* HfSnSe2Te2 (P3m1): DFT-LDA density of states within about 0.4 eV of the Fermi energy 0.291 states/eV per atom
* MgMnRu₂ (R3̄m): DFT (PBEsol) density of states within about 0.4 eV of the Fermi energy 1.094 states/eV per atom, G_Hill 72.50 GPa, Hill-averaged Young's modulus 193.0 GPa, elastic stiffness constant C11 311.8 GPa, elastic stiffness constant C12 144.7 GPa, elastic stiffness constant C13 114.9 GPa
* MgNi₆As₄ (P6̄m2): PBEsol+SOC density of states within about 0.4 eV of the Fermi energy 0.564 states/eV per atom
* AgCuHgSnSe₄ (Aem2): HSE06 hybrid DFT density of states within about 0.4 eV of the Fermi energy 0.092 states/eV per atom
* Ir₄Rh₄Zn₄MgAl₃ (P4̄2m): DFT (PBEsol) (remark: doubtful) density of states within about 0.4 eV of the Fermi energy 0.399 states/eV per atom
* Ni2Pd2Au3In2 (P1), P1 order: HSEsol+SOC density of states within about 0.4 eV of the Fermi energy 0.310 states/eV per atom
* Ta₂Mo₂S₇Te (P3m1): HSE06+D3(BJ) density of states within about 0.4 eV of the Fermi energy 0.287 states/eV per atom
* Ni₂BiSbO₈ (Immm), same cell size and shape as Fe₂BiSbO₈: r2SCAN meta-GGA density of states within about 0.4 eV of the Fermi energy 0.324 states/eV per atom, highest spin moment of any atom 0.807 Bohr magnetons
* RuWO₅ (C2/c): TASK density of states within about 0.4 eV of the Fermi energy 0.508 states/eV per atom
* CoPtIr₂Ge₂Si₆ (Pm), -3% (001) biaxial strain: HSE06 hybrid DFT density of states within about 0.4 eV of the Fermi energy 0.225 states/eV per atom, E_strained − E_unstrained 9.909 meV atom⁻¹, half-trace of the in-plane stress tensor (compression negative) -2.892 GPa
* ZrW3SSe7 (Cm): r²SCAN+rVV10 density of states within about 0.4 eV of the Fermi energy 0.362 states/eV per atom
* Hf2NbSnS8 (P2/m), -2% uniaxial strain along [001]: DFT-LDA density of states within about 0.4 eV of the Fermi energy 0.276 states/eV per atom